Calculations on the (010) surface of MgCd2ZnTe4 [Cm] (11.5 Å film) with MS2 (remark: doubtful: it includes the strain energy of another functional's geometry) yield a surface energy per unit area of 0.29 J m-2. With SCAN, we obtain for a neutral Ta interstitial in Ba2LaTaO6 [C2/m] (30-atom cell, from the pure elements) (remark: doubtful: it includes the strain energy of another functional's geometry) a formation energy E_f of 8.01 eV.